r2SCAN meta-GGA predicts that Ba1 Ga1 Pt1 Zn2 (I4mm, #107) has a ρλ product along [001] of 20.78 10⁻¹⁶ Ω m². r2SCAN meta-GGA gives Ag1 Pd1 Zr1 (P4/nmm, #129) a ρλ product along [001] of 23.90 10⁻¹⁶ Ω m².